Calculated properties

DFT-LDA predicts that GaB5N4As2 in P3m1 (P = 8 GPa) (remark: doubtful) has a N(E) within ~0.4 eV of E_F of 0.111 states/eV per atom.

r²SCAN gives Y3Pd4 in R-3 a N(E) within ~0.4 eV of E_F of 0.495 states/eV per atom.

r²SCAN predicts that Co2PtNiGe8 in C2/m (+1.6% biaxial strain in the (001) plane, other dimensions held) has a N(E) within ~0.4 eV of E_F of 0.314 states/eV per atom, a strain energy per atom of 6.596 meV per atom and an average in-plane stress (tensile positive) of 4.292 GPa.

PW91 gives ZnMn2Se4 in Fd-3m (uniaxial [001] strain of +0.5%) a N(E) within ~0.4 eV of E_F of 0.414 states/eV per atom, a spin polarization near the Fermi level of 61.12 % and a maximum atom-resolved spin moment of 3.761 μ_B.

vdW-DF predicts that TaWSe4 in C2/m (uniaxially strained by +3% along [001], zero transverse strain) (remark: doubtful) has a N(E) within ~0.4 eV of E_F of 0.454 states/eV per atom.

GFN1-xTB (tight binding) predicts that Nb2WMoS8 in Pmm2 (remark: doubtful: it relaxed to a cell whose proportions differ from the given one's by over 8%) has a N(E) within ~0.4 eV of E_F of 0.506 states/eV per atom, a G_H of 27.43 GPa, an aggregate Young's modulus Y (VRH) of 70.48 GPa and an isotropic Poisson ratio (VRH) of 0.285.

r²SCAN predicts that WRuIr2O8 in Cmmm (ε_biax = -3% in the (100) plane, all other strains zero) has a N(E) within ~0.4 eV of E_F of 0.319 states/eV per atom, a strain energy per atom of 50.12 meV per atom and an average in-plane stress (tensile positive) of -25.98 GPa.

LAK predicts that Ti3VO8 in P-4m2 (remark: doubtful) has a N(E) within ~0.4 eV of E_F of 0.227 states/eV per atom and a spin polarization near the Fermi level of 99.56 %.

r²SCAN predicts that GaB5N5As in P3m1 has a N(E) within ~0.4 eV of E_F of 0.277 states/eV per atom.

DFT-LDA predicts that Ti3C2Si in P63/mmc (ε_biax = +3% in the (0001) plane, all other strains zero) has a N(E) within ~0.4 eV of E_F of 0.329 states/eV per atom.

GFN1-xTB (tight binding) predicts that ZrWMo2S8 in Pmm2 (uniaxial [100] strain of -1%) (remark: doubtful: it relaxed to a cell whose proportions differ from the given one's by over 8%) has a N(E) within ~0.4 eV of E_F of 0.333 states/eV per atom, a strain energy per atom of 0.682 meV per atom and an axial stress under uniaxial loading (tensile positive) of -1.302 GPa.

GGA-PBEsol gives WTiO4 in Pmn21 (at 4 GPa) a N(E) within ~0.4 eV of E_F of 0.421 states/eV per atom.